First-principles data

Calculations on As on S's site in Cu6As4S9 in P1 (site 1a at 0.25 0.49 1.01, in the growth that favours it most) with r²SCAN with HSE06 band edges yield a defect formation enthalpy with the Fermi energy at midgap of 0.15 eV.